Calculated properties

CdSn4S2Se3 in R3m, #160 by r2SCAN -> CBM effective mass 0.94 m_e
BaCaOsO6 in P3, #143 by MS0 -> CBM effective mass 1.38 m_e
Cs2CaTe2 in Ibam by r2SCAN -> CBM effective mass 0.31 m_e
Ca4Nb2O9 in P6_3/m, #176 by MN15-L -> CBM effective mass 1.71 m_e
Sr2H4Se3S in Cm, #8 by HSE06+D3(BJ) (remark: doubtful) -> CBM effective mass 0.54 m_e
Cs5ClI4 in Immm, #71 by r2SCAN -> CBM effective mass 0.37 m_e
NaAgCdSiTe4 in I-4, #82 by HISS -> CBM effective mass 0.17 m_e
Al3PAs2 in Imm2, #44 by r2SCAN (remark: doubtful) -> CBM effective mass 0.32 m_e